Calculated properties

compound	symmetry	case	method	result
Hg₂PBr	R3m, No. 160	-	TPSS	density of electronic states g(E) within roughly 0.2 eV on either side of the Fermi level 0.117 states/eV per atom
body-centered cubic Ir	-	-	r²SCAN	density of electronic states g(E) within roughly 0.2 eV on either side of the Fermi level 1.089 states/eV per atom; mean Fermi velocity ⟨vF⟩ 5.721 10⁵ m/s; spin polarisation near the Fermi level -25.79 %; highest spin moment of any atom 0.781 μ_B; E − E_fcc 622.3 meV per atom
Si₇C	P4̄3m, No. 215	+3% uniaxial strain along [001]	PBE	density of electronic states g(E) within roughly 0.2 eV on either side of the Fermi level 0.056 states/eV per atom; elastic strain energy 6.955 meV per atom; uniaxial tensile stress (negative in compression) 4.366 GPa
Ti₂CN	P4/mmm, No. 123	+1.5% biaxial strain in the (100) plane	PBE	density of electronic states g(E) within roughly 0.2 eV on either side of the Fermi level 0.330 states/eV per atom; mean Fermi velocity ⟨vF⟩ 5.791 10⁵ m/s; elastic strain energy 7.502 meV per atom; mean in-plane stress (negative in compression) 8.180 GPa